SevenNet-0 (machine-learned potential) run on Ba2Pt4Ga3Sb (C222), point defect Sr_Ba, substituted fraction x = 1/6 finished: energy of substitution = -0.02 eV